Calculated properties

AlGa₂YN₄ in Pm, biaxially strained by -2.4% in the (001) plane, cell otherwise fixed; DFT (PBEsol); computed lowest direct bandgap: 2.411 eV
titanium orthosilicate in Cmmm; PBE0; computed lowest direct bandgap: 3.469 eV